Computed values

Within r²SCAN, LaY₂Si₆N₁₁ (P4bm, no. 100) is found to have a bulk elastic modulus of 161 GPa.

Within r2SCAN+rVV10, Mg₂TaN₂ (R3̄m, no. 166) is found to have a shear modulus μ of 79 GPa and a modulus of elasticity of 201 GPa.

Within r2SCAN+rVV10, Ca₂PrAs₂Br (P3̄m1, no. 164) is found to have a shear modulus μ of 29 GPa and a modulus of elasticity of 73 GPa.

BaCu₂GeTe₄ (Ama2, no. 40) was studied in r2SCAN+rVV10, where its heat of formation equals -0.52 eV per atom.

CaDy₁₆HfSe₈S₁₉ (Cm, no. 8) was studied in HSE06 (remark: 4f levels left out), where its theoretical minimum direct energy gap equals 1.15 eV.

Within r²SCAN, LiCoAs (P4/nmm, no. 129) is found to have a heat of formation of -0.47 eV per atom.

Y2AsTe (R-3m) was studied in G0W0@r2SCAN, where its G0W0 quasiparticle lifetime of electrons 2 eV above the Fermi level equals 5.5 fs, its hot-electron inelastic mean free path at 2 eV calculated with G0W0 equals 2.3 nm, its hot-electron inelastic mean free path at 5 eV calculated with G0W0 equals 0.9 nm, its quasihole lifetime at 2 eV from one-shot GW equals 22.8 fs and its G0W0 hole inelastic mean free path at 2 eV equals 10.3 nm.

YAlSe2S (Pnma) was studied in r2SCAN+rVV10, where its bulk elastic modulus equals 84 GPa.

SnTa₂O₆ (P2/c, no. 13) was studied in HSE06, where its theoretical electronic band gap equals 3.09 eV.

Within r²SCAN, AgAuZn₂ (I4̄m2, no. 119) is found to have an rms electron velocity at the Fermi level of 13.54 10⁵ m/s, a ħω_p,a of 8.50 eV, a ħω_p,b of 8.50 eV and an ω_p,c of 5.50 eV.

Lu₂SnC (R3̄m, no. 166) (spin-orbit: if heavy) was studied in the Boltzmann equation for a metal (r2SCAN, scaled by Ziman's formula, with PBEsol's spin-orbit correction), where its phonon contribution to the resistivity at 77 K from Ziman's formula with the r2SCAN functional and any spin-orbit coupling (SOC) correction equals 17.31 micro-ohm cm.

Within phonons alone in r2SCAN, at 300 K, Y₅RhAu₉ (Cm, no. 8) is found to have an electron λ_mfp (300 K, r2SCAN) of 10.2 nm.

Within r²SCAN, GaRhO3 (P63/mmc) is found to have a net magnetization of 0.00 μB per atom.

Within r²SCAN, Cu₂AuPSe₄ (I4̄2m, no. 121) is found to have a heat of formation of -0.12 eV per atom.

The (010) facet of guyanaite (CrO(OH)) (Pmn2₁, no. 31) was studied in r2SCAN+U, where its surface energy equals 1.18 J m⁻².

Ag₉Ir₁₃S₂₄ (P3̄1m, no. 162) was studied in HSE06, where its heat of formation equals -0.46 eV per atom.

Within rev-vdW-DF2, Nb₂S (P4/nmm, no. 129) is found to have a ρ of 7.08 g/cm^3, an energy relative to competing phases of 35 meV atom⁻¹ and a density of states at the Fermi energy of 0.71 per eV per atom.

CoFeAu₂O₄ (R3̄m, no. 166) was studied in r2SCAN+U, where its heat of formation equals -0.96 eV per atom.

Within HSE06, Ba₂Pt₃O₈ (R3̄m, no. 166) is found to have a net magnetization of 0.00 μB per atom.

Li₂MgB₄H (R3̄m, no. 166) was studied in r²SCAN, where its volume per atom equals 9.3 A^3/atom.

The (113) facet of TlYTe₄ (P4/nmm, no. 129) was studied in r2SCAN+rVV10 (remark: perhaps lowered by a distortion), where its surface energy equals 0.39 J m⁻².

The (201̄) facet of HgGeS (P2₁/m, no. 11) was studied in r2SCAN+rVV10, where its surface energy equals 0.30 J m⁻².

CaV4O11 (Cmcm) (temperature: 300) was studied in HSE06, where its component of the lattice thermal conductivity tensor along c at 300 K (DFT-HSE06, BTE) equals 1.62 W/(m K).

Within r2SCAN+U, Be₁₉CrO₂₀ (P4̄m2, no. 115) is found to have a maximum local magnetic moment of 2.73 μB, a magnetization of 0.00 T and an energy of the lowest non-ferromagnetic order relative to the ferromagnetic state of -517 meV per magnetic atom.